Computed values

Q: What does DFT-PBE give for Sc$_{2}$ZnO$_{4}$ spinel?
A: The hole effective mass (harmonic mean over directions) is 0.961 m0.